Computed values

Within r²SCAN + SOC + Boltzmann transport with a constant relaxation time, ZrCu$_4$Ag (F-43m) (r²SCAN geometry) (remark: the same calculation in r2SCAN missed its lab check on Hall coefficients for a constant mean free path; the mean Hall coefficient's sign depends on the scattering that is assumed) is found to have an ordinary weak-field Hall coefficient at 295 K (negative if electron-like) of -0.422 ×10⁻¹⁰ m³/C.
Within r²SCAN + SOC + Boltzmann transport with a constant relaxation time, YNiSi3 (Cmmm) (r2SCAN structure, axes a < c < b) (remark: the same calculation in r2SCAN missed its lab check on Hall coefficients for a constant mean free path; a component's sign depends on the scattering that is assumed; so anisotropic that a polycrystal's value can lie far from the mean) is found to have an ordinary weak-field Hall coefficient at 295 K (negative if electron-like) (field along a) of 1.09 ×10⁻¹⁰ m³/C, an ordinary weak-field Hall coefficient at 295 K (negative if electron-like) (field along b) of 2.98 ×10⁻¹⁰ m³/C, an ordinary weak-field Hall coefficient at 295 K (negative if electron-like) (field along c) of 0.087 ×10⁻¹⁰ m³/C and an ordinary weak-field Hall coefficient at 295 K (negative if electron-like) (averaged over directions) of 1.39 ×10⁻¹⁰ m³/C.